Experiment gives In2O3 (Ia-3) an ionisation energy of 8.15 eV.
Q: What does DFT (r2SCAN) give for the (0001) face of corundum-type In2O3 (9.7 Å film)?
A: The ionization energy is 6.6 eV.

Task: estimate the DFT-PBEsol result for the (11-20) face of rhombohedral Ga5As4Sb [R3m] (6.2 Å film).
Answer: ionization energy 4.9 eV